First-principles data

We ran PET-OMat-S+D3(BJ) (machine-learned potential) on Cl2 Mg2 S1 (space group R-3m) and found that its enthalpy of formation is -1.9 eV atom⁻¹.